Computed values

Na<sub>2</sub>PbS<sub>2</sub> in P-3m1
functional: mTASK
computed band gap: 3.35 eV

In5AlP4As2 in P3m1, on the lattice of In5AlP4Sb2
functional: HSE06
computed band gap: 0.64 eV

CaCu4Tl in F-43m
functional: rSCAN
computed band gap: 0.00 eV

LaTaNbCu<sub>2</sub> in I-4m2, same cell size and shape as LaTaNbIr<sub>2</sub>
functional: LDA
computed band gap: 0.00 eV